Simulation summary

- LiMg2InTe4 in Pc, #7: r²SCAN+rVV10 magnetic moment 0.00 Bohr magnetons per atom
- NaBaP in P-62m, #189: HSE06 theoretical band gap 1.55 eV
- SrSe11O23 in P1, #1: HSE06 theoretical Eg^dir 4.53 eV
- CsScHfO4 in P-1, #2: HSE06 theoretical band gap 5.45 eV
- Cs6PdPt2 in P-62m, #189: PBE magnetic moment 0.00 Bohr magnetons per atom
- Ni4H in Pm-3m, #221: r2SCAN enthalpy of formation 0.04 eV/atom
- Li2CuHfO4 in I-4m2, #119: r2SCAN enthalpy of formation -2.39 eV/atom
- K3LuBr6 in R3, #146: HSE06 theoretical band gap 5.80 eV